## reaction 3 RhF6(g) + 17/4 Si2H6(g) → Rh3Si4(s) + 9/2 SiF4(g) + 51/4 H2(g)
r²SCAN+rVV10//rev-vdW-DF2 results
remark: this method missed its lab check, putting depositions too far uphill
electronic reaction energy: -53.23 eV
reaction free energy with each gas at 1 bar (200 °C): -58.29 eV
reaction free energy with each gas at 1 bar (300 °C): -59.25 eV
reaction free energy with each gas at 1 bar (400 °C): -60.23 eV

## an O vacancy with added N near the interface of amorphous Al2O3 on bixbyite In2O3(001), 0.0 Å into the bixbyite In2O3 from interface 1
TASK results
remark: one site in one model; shallow levels aren't counted; includes a wider rearrangement of the stack
stable charge with the Fermi level at the VBM of bixbyite In2O3: 3 e
stable charge with the Fermi level at the CBM of bixbyite In2O3: -1 e

## loss of one H atom from adsorbed CH3CH(CH3)N to the Ni/Si-terminated NiSi(111) surface, leaving CH3C(CH3)N* and H*
harmonic transition-state theory on optB88-vdW//rev-vdW-DF2 results
remark: the same calculation in rev-vdW-DF2 missed its lab check on barriers
log10 of the forward rate constant in s⁻¹ (200 °C): 8.3
log10 of the forward rate constant in s⁻¹ (300 °C): 9.0
log10 of the forward rate constant in s⁻¹ (400 °C): 9.6
log10 of the backward rate constant in s⁻¹ (300 °C, per site at unit coverages): 8.1

## GaInO4Zn [P2/m], (Li(Zn)–H(i)) defect complex, Ga/Zn row ordering, q = 0, point group C1
r2SCAN meta-GGA results
bond length H-O (at the defect): 0.999 Å
distance H···O (to the nearest acceptor that the defect's H faces): 1.682 Å
bond length Li-H (at the defect): 1.821 Å
net spin moment: 0 μB

## Ti(N(CH3)2)2Cl adsorbed on Si-terminated C49-TiSi2(021) (axes a < c < b)
rev-vdW-DF2 results
shortest bond from adsorbate Ti to surface Si: 2.67 Å
shortest bond from adsorbate Ti to surface Ti: 2.97 Å
shortest bond from adsorbate N to surface Si: 1.84 Å
longest Ti-N bond length within the adsorbate: 2.30 Å
longest C-N bond length within the adsorbate: 1.48 Å
Ti-Cl bond length within the adsorbate: 2.29 Å

## asymmetric CSL boundary of fcc Cu with an S interstitial, Σ75, 52.2°, (3 -4 0)/(2 -11 10), ML-potential energy ranking 21 of 62 (1 = lowest energy), solute loading 1.04 atoms per nm²
r2SCAN meta-GGA results
remark: the solute changed the boundary's structure
shortest S-Cu distance: 2.44 Å
Bader charge of the S solute: -0.76 e
Voronoi volume of the S solute: 12.7 Å³

## amorphous SiO2 film surface with an areal OH density of 4.1/nm², reaction O-H* + SiH2I2 → O-SiHI2* + H2, cell footprint 1.45 nm²
HSE06-D3(BJ)//r²SCAN+rVV10 results
remark: r2SCAN+rVV10 missed its lab check on barriers; one patch of a glass that a learned potential made; the slab has a lower form
activation barrier (from the adsorbed state): 1.47 eV
transition-state energy (relative to the separated reactants): 0.51 eV

## wurtzite GaN, (F(N)–F(N)) defect complex, most stable geometry for each charge state
HSE06 hybrid DFT results
remark: the pair may not be bound; not checked against measurements
relaxation volume (charge +4, Fermi level at the valence band top): 16.6 Å³
relaxation volume (charge +4, Fermi level at the conduction band bottom): 41.0 Å³
slope of the formation energy with tensile biaxial strain in the (001) plane (charge +4, Fermi level at the valence band top): -439 meV/%
slope of the formation energy with tensile strain under uniaxial stress along [100] (charge +4, Fermi level at the valence band top, minimum over orientations): -160 meV/%
slope of the formation energy with tensile strain under uniaxial stress along [100] (charge +4, Fermi level at the valence band top, maximum over orientations): -144 meV/%

## SiH adsorbed on Si-terminated tetragonal MoSi2(112), 1.24 nm² of surface per periodic cell
RPBE//rev-vdW-DF2 results
remark: not checked against measurements; may be far too high, as forms that rebuild the surface were set aside
mean formation energy per adsorbate (4.8 per nm², against SiH4(g) and H2(g)): -0.03 eV

## Al(CH3)2Cl* → Al(CH3)Cl* + CH3* on Al-terminated Al3Ta(110)
harmonic transition-state theory on r²SCAN+rVV10//rev-vdW-DF2 results
remark: the same calculation in rev-vdW-DF2 missed its lab check on barriers; the saddle has no imaginary mode on a rigid slab
log10 of the forward rate constant in s⁻¹ (200 °C): 8.4
log10 of the forward rate constant in s⁻¹ (300 °C): 9.3
log10 of the forward rate constant in s⁻¹ (400 °C): 9.9
log10 of the backward rate constant in s⁻¹ (300 °C, per site at unit coverages): 11.0
log10 of the reaction probability per collision from the gas (300 °C): 0.0

## am-In2O3, O atom (neighbours In at 2.08 Å (which has 4 O), In at 2.19 Å (4 O), In at 2.24 Å (5 O), In at 2.29 Å (7 O); 2.55 Å from the defect) at an O vacancy (charge 0; the missing O was bonded to 3 In; nearest metals In at 1.8 Å, In at 1.8 Å, In at 2.5 Å, In at 3.4 Å and In at 3.7 Å)
r2SCAN meta-GGA results
remark: not checked against measurements; a learned potential made the glass; with the core hole its sign may differ
initial-state O 1s binding-energy shift (relative to its element's mean in the defect-free film): 0.64 eV
initial-state O 1s binding-energy shift (relative to the same atom without the defect): 0.42 eV

## electron-attachment-induced NH2 loss from gas-phase Sn(NH2)2 giving Sn(NH2)⁻
CCSD(T)//ωB97X-D3(BJ) results
remark: not checked against measurements
thermochemical threshold energy at 0 K: 2.63 eV

## [Ta(C6H5O)(OH)4(H2O)] in aqueous solution, octahedral, singlet, ligand bound by 1 phenolic O; ligand, in any protonation state: phenolate
B3LYP-D4/C-PCM with no outer waters results
highest harmonic wavenumber: 3829 cm-1

## 4L WSe2 (AbA/CaC/AbA/BaB), registry given bottom first, anions in caps
r²SCAN+rVV10 results
remark: not checked against measurements
mean electrostatic potential at layer 2's atoms minus layer 1's (from the bottom): 53.6 mV
electron transfer upward from layer 1 to layer 2: -1.51 ×10¹² cm⁻²
mean electrostatic potential at layer 3's atoms minus layer 2's (from the bottom): -47.1 mV
electron transfer upward from layer 2 to layer 3: 1.46 ×10¹² cm⁻²
mean electrostatic potential at layer 4's atoms minus layer 3's (from the bottom): -7.9 mV
electron transfer upward from layer 3 to layer 4: 0.08 ×10¹² cm⁻²

## the gas-phase reaction WCl5(OH) → WCl4(OH) + Cl
PBE0-D3(BJ) results
bond dissociation enthalpy at 298 K: 211.5 kJ/mol
reaction entropy at 298 K and 1 bar: 142 J/(mol K)

## Al3Ni5 [Cmmm], substitutional O (O_Ni) in the off-centre configuration, Ni site at Wyckoff position 4e, cell with a < b
DFT (PBEsol) results
remark: not checked against measurements
formation energy relative to that of O's most stable site (extreme Ni-rich limit, where a native defect costs no energy): 0.39 eV
formation energy relative to that of O's most stable site (extreme Al-rich limit, where a native defect costs no energy): 0.39 eV
formation energy relative to that of O's most stable site (chemical potentials midway between their two extremes): 0.39 eV